Simulation summary

Task: estimate the HSE06 hybrid DFT result for Ti_{Mg}–V_{Mg} in rock-salt magnesium monoxide (in its lowest form at each charge) (remark: the supercell may bias an open shell's anisotropy; not checked against measurements).
Answer: transition level above the valence band top at a hydrostatic volume change of -1.5% (0/-1) 3.998 eV, transition level above the valence band top at a hydrostatic volume change of +1.5% (0/-1) 3.929 eV, transition level above the valence band top at -2% biaxial strain in the (001) plane in the most favourable orientation (0/-1) 3.991 eV, transition level above the valence band top at +2% biaxial strain in the (001) plane in the most favourable orientation (0/-1) 3.861 eV, transition level above the valence band top at -1% strain under uniaxial stress along [110] in the most favourable orientation (0/-1) 3.951 eV and transition level above the valence band top at +1% strain under uniaxial stress along [110] in the most favourable orientation (0/-1) 3.898 eV